Simulation summary

amorphous InGaZnO4, O atom (neighbours Ga at 1.83 Å (which has 4 O), Zn at 1.93 Å (3 O), Zn at 2.01 Å (4 O); 3.04 Å from the defect) at interstitial H (charge -1; as H on metal; nearest metals Zn at 1.7 Å, Zn at 1.7 Å, Ga at 2.8 Å, Zn at 3.4 Å and Ga at 3.5 Å); HSE06 ΔSCF on r²SCAN geometries (remark: not checked against measurements; a learned potential made the glass; usually not the lowest form at this charge; includes a lasting rearrangement of the glass; without the cell's charged background, about 0.2 eV higher per unit of positive charge); core-level O 1s binding-energy shift (relative to its element's mean in the defect-free film): -0.36 eV
film of Hf0.5Zr0.5O2 on SiO2-covered Si(001), O atom (bonded to 2 Si at 1.65 to 1.66 Å with an angle of 139°; 2.6 Å from the defect's centre; 2.9 Å into the amorphous SiO2 from the Si/SiO2 interface at the channel's upper face) at an O vacancy (charge 0; 2.2 Å into the amorphous SiO2 from the Si/SiO2 interface at the channel's upper face) in a stack; PBEsol ΔSCF on HSE06 geometries (remark: atoms' shifts narrowly missed their lab check; one small model of the interface); core-level O 1s binding-energy shift (relative to the mean line inside the amorphous SiO2 on the channel's upper face without the defect): -0.38 eV; initial-state part of the O 1s shift (relative to the mean line inside the amorphous SiO2 on the channel's upper face without the defect): -0.11 eV; final-state (screening) part of the O 1s shift (relative to the mean line inside the amorphous SiO2 on the channel's upper face without the defect): -0.27 eV
rutile SnO2 (space group P42/mnm), Al on Sn's site next to a vacancy of O, charge +1, atom: O with 1 Al at 1.77 Å and 2 Sn at 2.05 Å, 1.8 Å from the defect; HSE06 ΔSCF on r²SCAN geometries (remark: such values missed their lab check); core-level O 1s binding-energy shift (relative to the perfect crystal): 0.25 eV
a-SiO2/a-InGaZnO4 stack (model 2), O atom (bonded to 1 Zn at 1.89 Å, 1 Mg at 1.98 Å and 1 In at 2.05 Å; bonded to the added Mg; 2.1 Å into the amorphous InGaZnO4 from the interface) at Mg on Ga's site with added H (charge 0; 4.3 Å into the amorphous InGaZnO4 from the interface) in a stack; HSE06 ΔSCF (remark: atoms' shifts narrowly missed their lab check; one small model of the interface); core-level O 1s binding-energy shift (relative to the same atom without the defect): -0.87 eV
monoclinic HfO2, sulfur–hydrogen defect pair (S_{O}–H_{i}), charge +1, on the O site with 3 Hf at 2.04 to 2.14 Å, atom: O with 1 H at 0.98 Å, 3 Hf at 2.22 to 2.27 Å, 2 O at 2.53 to 2.66 Å and 1 S at 2.67 Å, 1.0 Å from the defect; PBEsol ΔSCF on r²SCAN geometries (remark: such values missed their lab check); core-level O 1s binding-energy shift (relative to the same site in the perfect crystal): 1.99 eV; core-level O 1s binding-energy shift (relative to the mean over O's sites in the perfect crystal): 1.76 eV
a-InGaZnO (In:Ga:Zn = 3:2:1), O atom (neighbours In at 2.13 Å (which has 5 O), Zn at 2.15 Å (4 O), In at 2.17 Å (5 O), In at 2.18 Å (5 O); 2.94 Å from the defect) at an O vacancy holding one H (charge -1; as H on metal; the missing O was bonded to 3 In and 1 Ga; nearest metals Ga at 2.0 Å, In at 2.3 Å, In at 2.3 Å, In at 2.8 Å and Zn at 3.5 Å); r²SCAN ΔSCF (remark: not checked against measurements; a learned potential made the glass; it may ionize in a larger cell; metals trap two of the electrons, and in HSE06 such forms are almost never as stable as charge +1; includes a lasting rearrangement of the glass; without the cell's charged background, about 0.2 eV higher per unit of positive charge); core-level O 1s binding-energy shift (relative to its element's mean in the defect-free film): 0.15 eV
SiO2 on a 4H-SiC(1-100) substrate, O atom (bonded to 2 Si at 1.65 Å with an angle of 116°; 3.9 Å from the defect's centre; 4.2 Å into the amorphous SiO2 from the interface) at a Si dangling bond (backed by three C) with added F (charge 0; 0.5 Å into the amorphous SiO2 from the interface) in a stack; PBEsol ΔSCF on HSE06 geometries (remark: atoms' shifts narrowly missed their lab check; one small model of the interface); core-level O 1s binding-energy shift (relative to the same atom without the defect): -0.08 eV; initial-state part of the O 1s shift (relative to the same atom without the defect): -0.10 eV; final-state (screening) part of the O 1s shift (relative to the same atom without the defect): 0.02 eV
amorphous HfO2 on amorphous InGaZnO4, O atom (bonded to 1 H at 0.97 Å, 1 Zn at 2.03 Å and 2 In at 2.12 to 2.33 Å; bonded to the added H; 5.4 Å into the amorphous InGaZnO4 from the interface) at Al on Ga's site with added H (charge +1; 6.1 Å into the amorphous InGaZnO4 from the interface) in a stack; HSE06 ΔSCF (remark: atoms' shifts narrowly missed their lab check; one small model of the interface); core-level O 1s binding-energy shift (relative to the mean line inside the amorphous InGaZnO4 without the defect): 2.12 eV